According to r²SCAN+rVV10, rutile TiO2 with 2 Dy for Ti and 1 O vacancy in 8 formula units (lowest arrangement found, stress-free, space group Imm2) (remark: not checked against measurements) has an effective number of neighbours coordinating dysprosium of 5.9, a maximum deviation of dysprosium from its ideal crystallographic position of 0.16 Å and a maximum deviation of oxygen from its ideal crystallographic position of 0.26 Å.